formula; space group; system; experiment; theory; formation energy [eV/atom]
Co2Mn2O3S; C2, no. 5; -; -; r2SCAN meta-GGA; -1.3
ScZrNi2Sn2; R3m, no. 160; -; -; r2SCAN meta-GGA; -0.7
Na8Li15F23; P-1, no. 2; -; -; r2SCAN+rVV10; -3.0
Ir2Zn3Sn; Cmcm; -; -; r2SCAN meta-GGA; -0.2
AgBiF4; P4/mmm; -; -; r2SCAN meta-GGA; -2.1
Au3SeCl; R3m, no. 160; -; -; r2SCAN+rVV10; 0.0
ZrWSi; P4/nmm, no. 129; -; -; DFT (PBE); -0.6
Sc7Tl3; Immm, no. 71; -; -; r2SCAN meta-GGA; -0.3
TaCo3B2; P6/mmm, no. 191; -; -; r2SCAN meta-GGA; -0.3
LaOsIrSi2; I-4m2, no. 119; -; -; DFT (PBE); -0.9
ZrPt; Cmcm, no. 63; no spin; ZrPt (Cmcm): formation enthalpy -190 kJ/mol; r2SCAN meta-GGA; -1.2
NbSiCl8; P-1, no. 2; -; -; r2SCAN+rVV10; -1.5
CeFeSi; P4/nmm; -; -; r2SCAN meta-GGA; -0.5
vacancy-ordered double perovskite Cs2HfBr6; Fm-3m; -; formation enthalpy -1793 kJ/mol (298 K); HSEsol; -1.9
Zn2SiS4; Fd-3m, no. 227; -; -; HSE06 hybrid DFT; -0.6
cubanite (CuFe2S3); Pnma, no. 62; -; -; r2SCAN meta-GGA; -0.6